Computed values

compound; symmetry; system; theory; remark; result
Cd2SeTe; R3m; -; MACE-MPA-0 (machine-learned potential); without LO-TO splitting; top optical phonon 155 cm⁻¹
Ti2Ni2AlSb; R3m; -0.8% biaxial strain in the (0001) plane; DFT (PBEsol); -; mean electron mass 0.82 electron masses